DFT results

At the DFT-r2SCAN level, the (001) surface of KAsF$_6$ (C2/m) (16.8 Å thick) shows an ionization energy of 10.2 eV.

At the HSEsol+SOC level, the (100) surface of CaTi$_2$WO$_8$ (C2/m) (10.5 Å thick) shows an ionization energy of 7.9 eV.